Compound	Space group	System	Method	Remark	Result
an isolated pair of neutral Na and Ar atoms	-	lowest electronic state found, spin-unrestricted	scalar-relativistic Hartree-Fock	unlike r2SCAN's	net number of unpaired spins (0.3 Å apart) 3
Al(CH3CH(CH2)CH3)3I* → Al(CH3CH(CH2)CH3)3* + I* on the Al-terminated θ-CuAl2(001) surface	-	-	harmonic transition-state theory on RPBE//rev-vdW-DF2	-	log10 of the forward rate constant in s⁻¹ (200 °C) 7.6; log10 of the forward rate constant in s⁻¹ (300 °C) 8.5; log10 of the forward rate constant in s⁻¹ (400 °C) 9.1; log10 of the backward rate constant in s⁻¹ (300 °C, per site at unit coverages) 8.4
amorphous multicomponent oxide with In, Ga and Zn cations in a mole ratio of 10:1:1	-	In atom (bonded to 6 O at 2.09 to 2.30 Å), non-defective cell, melt-quench realization 3	r2SCAN with semicore states	such values missed their lab check, which had only other elements; a learned potential made the glass	quadrupole coupling C_Q of ¹¹⁵In 204 MHz
adsorbed H2S on Si(111):Cl with every surface Si site bearing one Cl	-	molecularly adsorbed at 0.87 per nm²	r2SCAN+rVV10	-	net Bader charge on the adsorbate 0.01 e; vacuum level shift on adsorption 0.31 eV
aqueous In(OH)2(H2O)-NH2 + HBr reaction (In–N cleavage, InN cluster model)	-	1 M pre-complexed etchant, +3 explicit H2O, new metal-ligand bond forms first	ωB97M-V/SMD//B3LYP-D4	this method missed its lab check; includes the metal's uptake of water; the metal may hold too few waters	electronic energy of the reactant complex relative to the separated reactants -122.4 kJ/mol; electronic energy of the first transition state relative to the separated reactants (In-Br forms) -119.1 kJ/mol; electronic energy of the intermediate relative to the separated reactants (with the bond whole and a new group other than water on the metal) -139.5 kJ/mol; electronic energy of the second transition state relative to the separated reactants (In-N breaks) -96.5 kJ/mol; electronic energy of the product complex relative to the separated reactants -120.2 kJ/mol
asymmetric 43.2° grain boundary (5 -8 4)/(-10 -2 1) (Σ35) in L12 Al3Li	-	-	PBEsol + Landauer transport	the same calculation in r2SCAN missed its lab check on pure metals' clean boundaries; a form of nearly equal energy has another resistance	specific resistance 0.801 fΩ m²; mean electron reflection probability 42.8 %; Landauer conductance per area 0.5344 ×10¹⁵ S/m²
amorphous multicomponent oxide with In, Ga and Zn cations in a mole ratio of 1:3:2	-	O atom (bonded to 1 Ga and 2 Zn; 3.30 Å from the defect) at interstitial H (charge +1; as a hydroxyl; nearest metals Ga at 2.4 Å, In at 2.7 Å, In at 2.7 Å, Ga at 3.0 Å and Zn at 3.3 Å)	HSE06 on r2SCAN geometries	such values missed their lab check; a learned potential made the glass	quadrupole coupling C_Q of ¹⁷O 5.41 MHz
reaction Ir(acac)2* + H* → Ir(acac)* + Hacac* on Si-terminated IrSi(011) (axes b < a < c)	-	Hacac: acetylacetone (enol), acac: acetylacetonate	optB88-vdW//rev-vdW-DF2	this method puts whole depositions too far uphill	reaction energy (each species adsorbed separately) 0.10 eV
cubic wolfram	No. 229	random substitution of tungsten by phosphorus, defect-to-lattice-site ratio 6.0:100	LDA on PBEsol geometries	-	density of states at the Fermi level 0.48 states/(eV atom)
monoclinic gallia	-	C_O defect, charge +1, spin 1/2, on the O site with 3 Ga at a mean 1.87 Å, about Cs symmetry, nucleus: O with 3 Ga at 1.84 to 1.96 Å, 3.2 Å from the atom with the most spin, mean of 2 alike	HSE06	this charge is never the stable one	isotropic ¹⁷O hyperfine coupling a -5.00 MHz; axial ¹⁷O hyperfine coupling b (A∥ = a + 2b) -4.68 MHz; quadrupole coupling eQVzz/h of ¹⁷O 5.35 MHz; field-gradient asymmetry η 0.30; net spin on the atom (in its Voronoi cell) 0.025 electrons; net s spin on the atom (in its PAW sphere) 0.001 electrons
monoclinic hafnium dioxide	-	Au_Hf defect, ground-state configuration in each charge state	HSE06	not checked against measurements	transition level above valence band (+1/-1) 1.39 eV; pressure coefficient of the transition level's height above the valence band (+1/-1) 14 meV/GPa; pressure coefficient of the transition level's depth below the conduction band (+1/-1) -14 meV/GPa
bare Si0.5Ge0.5(100) in the p(2×2) buckled-dimer reconstruction	-	PH3 adsorbed, lateral cell area: 1.22 nm²	r2SCAN+rVV10	one random arrangement of the alloy	change in the cell's dipole moment on adsorption (positive if its positive end points outward) 0.47 e Å; zero-point correction to the adsorption energy 0.09 eV; harmonic entropy of adsorption (250 °C, 1 bar) -140 J/(mol K)
interstitial Au in a-Si:H with 10 at.% H	-	charge state 0, averaged over the lowest-energy site in each cell	PBEsol on r2SCAN geometries	not checked against measurements; a learned potential made the glass; charge or spin leaves the guest in some cells; the glass settled further in some cells	solution energy (against bulk Au) -0.14 eV; solution energy (against a free Au atom) -3.87 eV
Ti_Nb defect 2.2 Å below the Nb(110) surface	-	-	BEEF-vdW on rescaled rev-vdW-DF2 geometries	the same calculation in rev-vdW-DF2 missed its lab check on pure metals	substitution energy (Ti taken from solid Ti, Nb returned to solid Nb) 0.04 eV; segregation energy (from the like site 4.6 Å deep, negative if this site is favored) -0.03 eV
zinc-blende boron monophosphide	-	O_P defect, charge state -1, off-center O, free-carrier scattering neglected, defect concentration 1×10²⁰ cm⁻³	PBEsol (partly with r2SCAN force constants) + T-matrix and Boltzmann transport	the same calculation in r2SCAN missed its lab check on dopants that give free carriers; from a small supercell, whose images affect the defect strongly	lattice thermal conductivity at 300 K (with only the defect's mass change) 404 W/(m K); lattice thermal conductivity at 300 K (with only the defect's force-constant change) 141 W/(m K)
β-moly disilicide	No. 180	C_i defect	HSE06	this charge state isn't settled	distance from the C atom to its nearest neighbour, Si (charge +2) 1.75 Å; distance from the C atom to its nearest neighbour, Si (charge 0) 1.73 Å; distance from the C atom to its nearest neighbour, Si (charge -2) 1.79 Å